DFT results

Ti6Au2ON (space group Fm-3m) was studied in r2SCAN, where its mean Bader basin volume (Ti) equals 10.4 Å³, its mean Bader basin volume (Au) equals 28.3 Å³, its mean Bader basin volume (O) equals 9.8 Å³ and its mean Bader basin volume (N) equals 11.0 Å³.
Within r²SCAN+U, RbW₂MoO₈ (space group P3̄m1) is found to have a hole mass (in the ab plane) of 2.0 m_e.
V₂CrRh₉ (space group P4/mmm) was studied in r2SCAN, where its magnetisation equals 0.14 T and its spin polarisation at Fermi level equals 31 %.
Within r²SCAN+U+rVV10, CsCuMnBr6 (space group P1) is found to have a magnetisation of 0.13 T.
V₆MnRh (space group Amm2) was studied in r2SCAN, where its field gradient Vzz (Mn) equals -2.30 ×10²¹ V/m², its field gradient's asymmetry (Mn) equals 0.11, its quadrupole coupling size (Mn) equals 18.4 MHz, its highest NQR line (Mn) equals 5.50 MHz, its field gradient Vzz (Rh) equals 1.44 ×10²¹ V/m² and its field gradient's asymmetry (Rh) equals 0.88.
Within r2SCAN, Sc5AgGa2 (space group I4/mcm) is found to have a width of hyperbolic range of 0.00 eV and a mean interband ε2 from 800 to 2500 nm of 42.
Within r²SCAN+rVV10, Bi₂O₂ICl (space group P4mm) is found to have a distance to the next valence band of 0.52 eV.
C8H16N2S4 (space group P21/c) was studied in r²SCAN+rVV10, where its electrons per atom (filled shells, C 2p) equals 2.9, its band centre from the valence band top (filled shells, C 2p) equals -5.49 eV, its electrons per atom (filled shells, H 1s) equals 0.7, its band centre from the valence band top (filled shells, H 1s) equals -5.55 eV, its electrons per atom (filled shells, N 2p) equals 2.9 and its band centre from the valence band top (filled shells, N 2p) equals -5.12 eV.